InGaZnO4 (amorphous, quench rate = 270 K/ps), O atom (bonded to 1 In, 2 Ga and 1 Zn at 1.91 to 2.23 Å), defect-free, melt-quenched sample 7 by HSE06 on r²SCAN geometries (remark: such values missed their lab check; a learned potential made the glass) → C_Q(¹⁷O) -2.09 MHz